{"compound": "amorphous In-Ga-Zn oxide (In:Ga:Zn = 3:2:1)", "system": "O atom (neighbours Ga at 1.92 Å (which has 3 O), In at 2.13 Å (6 O), In at 2.16 Å (5 O); 3.0 Å from the defect) at an O vacancy (charge 0; the missing O was bonded to 3 In and 1 Ga; nearest metals Ga at 1.4 Å, In at 1.8 Å, In at 2.3 Å, In at 2.9 Å and Ga at 3.7 Å), 1 eV broadening, energy scale calibrated to ZnO's measured peak", "method": "r2SCAN with a full core hole", "remark": "not checked against measurements; a learned potential made the glass; the structure isn't a minimum in HSE06", "X-ray absorption cross-section σ at O K-edge peak 1 of 3 [Mb]": 1.00, "oxygen K-edge photoabsorption cross section at peak 2 of 3 [Mb]": 0.75, "O K-edge absorption cross section at the 3rd of 3 peaks [Mb]": 0.74}
{"compound": "non-crystalline Ga-Zn oxide of metal composition Ga:Zn = 1:5", "system": "O atom (neighbours Zn at 1.95 Å (which has 4 O), Zn at 1.97 Å (4 O), Zn at 1.98 Å (4 O), Zn at 1.99 Å (4 O)), defect-free, quenched sample 4, 1 eV broadening, energy scale calibrated to ZnO's measured peak", "method": "LAK with a full core hole on r2SCAN geometries", "remark": "not checked against measurements; a learned potential made the glass", "X-ray absorption cross-section σ at O K-edge peak 1 of 4 [Mb]": 0.98, "oxygen K-edge photoabsorption cross section at peak 2 of 4 [Mb]": 0.95, "O K-edge absorption cross section at the 3rd of 4 peaks [Mb]": 0.39, "O K-edge NEXAFS peak height (absolute cross section, 4th of 4 peaks) [Mb]": 0.42}